First-principles data

[HSE06] SrCoF4 (strontium cobalt fluoride) in I4/mcm: sizes of the largest moments within atomic spheres (Co) = 2.60 μB